Calculated properties

With r²SCAN on HSE06 geometries, we obtain for the H_i–H_i complex in bixbyite Y2O3 (charge -1, spin 1/2, about C3 symmetry, nucleus: Y with 6 O at 2.26 to 2.32 Å and 1 H at 2.46 Å, 2.46 Å from the atom with the most spin, mean of 3 alike) (remark: this charge is never the stable one; the isotropic part lacks core polarization) an A_iso(⁸⁹Y) of 7.75 MHz and a ⁸⁹Y dipolar hyperfine coupling constant T (A∥ = A_iso + 2T) of -0.14 MHz.
Calculations on the Y_Al–Hf_Al complex in sapphire (Al2O3) (charge 0, spin 1/2, about C3 symmetry, nucleus: Y with 6 O at 2.09 to 2.28 Å, part of the defect, 2.82 Å from the atom with the most spin) with r²SCAN on HSE06 geometries (remark: hardly checked against measurements for such a metal; the orbital term is left out, and may be large; the isotropic part lacks core polarization) yield an A_iso(⁸⁹Y) of -12.4 MHz and a ⁸⁹Y dipolar hyperfine coupling constant T (A∥ = A_iso + 2T) of -0.88 MHz.
With PBEsol on HSE06 geometries, we obtain for the Y_La–Ge_La complex in A-La2O3 (charge 0, spin 1/2, about Cs symmetry, nucleus: Y with 7 O at 2.24 to 2.55 Å, part of the defect, 3.41 Å from the atom with the most spin) (remark: this charge is never the stable one; the isotropic part lacks core polarization) an A_iso(⁸⁹Y) of -3.11 MHz and a ⁸⁹Y dipolar hyperfine coupling constant T (A∥ = A_iso + 2T) of -0.10 MHz.
With DD-PBE0 on HSE06 geometries, we obtain for Y on Al's site next to a vacancy of N in wurtzite AlN (P63mc) (charge -2, spin 1/2, about Cs symmetry, nucleus: Y with 4 N at 2.22 to 2.90 Å, part of the defect and with the most spin) (remark: hardly checked against measurements for such a metal; the orbital term is left out, and may be large; the isotropic part lacks core polarization) an A_iso(⁸⁹Y) of -20.7 MHz and a ⁸⁹Y dipolar hyperfine coupling constant T (A∥ = A_iso + 2T) of -12.6 MHz.
With r²SCAN on HSE06 geometries, we obtain for C on O's site next to Y on Zr's site in monoclinic ZrO2 (P21/c) (charge +2, spin 1/2, on the O site with 3 Zr at a mean 2.09 Å, about C1 symmetry, nucleus: Y with 6 O at 2.15 to 2.30 Å and 1 C at 2.67 Å, part of the defect, 2.67 Å from the atom with the most spin) (remark: the isotropic part lacks core polarization) an A_iso(⁸⁹Y) of 1.97 MHz and a ⁸⁹Y dipolar hyperfine coupling constant T (A∥ = A_iso + 2T) of -0.27 MHz.
With DFT-HSE06, we obtain for the Y_Hf–Al_Hf complex in ordered Hf0.5Zr0.5O2 (Pc, monoclinic) (polar orthorhombic phase, Hf and Zr in alternate (001) planes, charge -1, spin 1/2, about C1 symmetry, nucleus: Y with 7 O at 2.14 to 2.56 Å, part of the defect, 2.56 Å from the atom with the most spin) (remark: this charge is never the stable one; the isotropic part lacks core polarization) an A_iso(⁸⁹Y) of -0.08 MHz and a ⁸⁹Y dipolar hyperfine coupling constant T (A∥ = A_iso + 2T) of -0.94 MHz.